Calculations on C8H12S4 (No. 2) (at 3 GPa) with PET-OMat-S+D3(BJ) (machine-learned potential) yield an average volume per atom of 9 Å^3/atom.
With r2SCAN, we obtain for BeCd5S4Te2 (No. 156) an average volume per atom of 26 Å^3/atom.
With PBEsol, we obtain for LaCoH5 (No. 71) an average volume per atom of 8 Å^3/atom.
Calculations on Sc3InAlN5 (No. 160) with PET-OMat-S (machine-learned potential) yield an average volume per atom of 11 Å^3/atom.
With PET-MAD-S 1.6 (machine-learned potential), we obtain for Ga4AlSb5 (No. 8) (+0.8% biaxial strain in the (11-20) plane) an average volume per atom of 29 Å^3/atom.
With PET-OMAD-S (machine-learned potential), we obtain for Zr6AgSn (No. 200) an average volume per atom of 21 Å^3/atom.
With r2SCAN, we obtain for Ir3Pd5 (No. 65) an average volume per atom of 15 Å^3/atom.
Calculations on C5H4N2Se2 (P21/m) (at 0.5 GPa) with HSE06+D3(BJ) yield an average volume per atom of 11 Å^3/atom.
With PBEsol, we obtain for Ge7Si (No. 115) (+1% uniaxial strain along [100]) an average volume per atom of 23 Å^3/atom.
Calculations on BaLa2MgS5 (I4/mcm) (+2% uniaxial strain along [110]) with PBEsol yield an average volume per atom of 24 Å^3/atom.
With PET-OMat-S (machine-learned potential), we obtain for AgNiS2 (No. 194) (+0.75% biaxial strain in the (0001) plane) an average volume per atom of 18 Å^3/atom.
With HSE06, we obtain for LiBaPb3B3N6 (No. 166) an average volume per atom of 15 Å^3/atom.
Calculations on TaWMo2Se8 (No. 44) with rev-vdW-DF2 yield an average volume per atom of 21 Å^3/atom.
With r2SCAN, we obtain for Mg3Cd2ZnTe6 (No. 156) an average volume per atom of 33 Å^3/atom.
With SevenNet-l3i5 (machine-learned potential), we obtain for CdHfF6 (No. 148) an average volume per atom of 19 Å^3/atom.
With rev-vdW-DF2, we obtain for PtSn2Nb2S10 (No. 164) (at 2 GPa) an average volume per atom of 20 Å^3/atom.
Calculations on MgNiC2 (No. 129) with HSE06 yield an average volume per atom of 10 Å^3/atom.
With vdW-DF-C09, we obtain for MgLaNi2Ga2 (No. 164) (+2.4% biaxial strain in the (0001) plane) an average volume per atom of 18 Å^3/atom.
With PBEsol, we obtain for Ag2In2GaSn3 (No. 21) (-1% biaxial strain in the (100) plane) an average volume per atom of 22 Å^3/atom.
Calculations on Cr2TiTe2Se2 (No. 8) (-1.5% uniaxial strain along [100]) with PET-OMat-S (machine-learned potential) yield an average volume per atom of 22 Å^3/atom.
Calculations on TiGa2 (Cmmm) (-2.4% uniaxial strain along [010]) with CHGNet 0.3.0 (machine-learned potential) yield an average volume per atom of 16 Å^3/atom.
With r2SCAN, we obtain for BaGaGeF (No. 129) an average volume per atom of 22 Å^3/atom.
Calculations on MnCo7 (No. 225) with MEAM (force field) yield an average volume per atom of 11 Å^3/atom.
With r2SCAN, we obtain for Y2PdAu3Ga4 (No. 115) an average volume per atom of 19 Å^3/atom.
With PBEsol, we obtain for Ti4ZnRh (No. 129) (-0.75% uniaxial strain along [110]) an average volume per atom of 15 Å^3/atom.
With SevenNet-l3i5 (machine-learned potential), we obtain for Zr3TiAs4 (P3m1) an average volume per atom of 20 Å^3/atom.
With EAM (force field), we obtain for PdNiAu6 (No. 139) (-1% biaxial strain in the (001) plane) an average volume per atom of 16 Å^3/atom.
With OFR2, we obtain for CdGa2 (No. 139) an average volume per atom of 19 Å^3/atom.
Calculations on Ta4AlGa (No. 65) with LAK yield an average volume per atom of 18 Å^3/atom.
Calculations on Pb4SSeTe2 (Pmm2) with PBEsol yield an average volume per atom of 30 Å^3/atom.
With PET-OMat-S (machine-learned potential), we obtain for PdPb (No. 62) an average volume per atom of 22 Å^3/atom.
With r2SCAN, we obtain for Re3Co (No. 194) an average volume per atom of 14 Å^3/atom.